First-principles data

With r²SCAN+rVV10, we obtain for an M-phase (P21/c) HfO2 (111) film with 6 layers of metal ions and vacuum on both sides (without passivation, 1 Si_Hf per 49 Å² cell, dopants in the top cation layer) (remark: this method missed its lab check) an E_seg (vs. middle of the slab, negative = favorable) of -1.802 eV per Si.